When decomposition of adsorbed Hf(NH₃)F to adsorbed HfF and adsorbed NH₃ on Hf/N-terminated HfN(100) is calculated with rev-vdW-DF2, the Hf-N bond length in the transition state (breaking bond) is 3.75 Å, the imaginary frequency of the transition state (magnitude, rigid slab) is 228 cm^-1, the net atomic Bader charges summed over the adsorbate in the transition state is -0.21 e and the ΔZPE‡ (forward) is -0.03 eV.